compound & system & theory & result \\
\hline
CNH$_2$/MoSi$_2$(110) (tetragonal phase, Mo/Si-terminated) & - & rev-vdW-DF2 & shortest bond from adsorbate C to surface Si 1.85 Å; shortest bond from adsorbate C to surface Mo 2.28 Å; shortest bond from adsorbate N to surface Mo 2.34 Å; C-N bond length within the adsorbate 1.44 Å; N-H bond length within the adsorbate 1.02 Å \\
CHCHCHCCH/CoSi$_2$(110) with mixed Co/Si termination & - & rev-vdW-DF2 & shortest bond from adsorbate C to surface Si 1.86 Å; shortest bond from adsorbate C to surface Co 2.08 Å; C-H bond length within the adsorbate 1.10 Å; longest C-C bond length within the adsorbate 1.44 Å \\
EtCp adsorbed on Si-terminated NiSi2(111) precovered with 13.0 Si per nm² & cell cross-section 1.15 nm^2 & rev-vdW-DF2 & shortest bond from adsorbate C to surface Si 1.95 Å; longest C-C bond length within the adsorbate 1.58 Å \\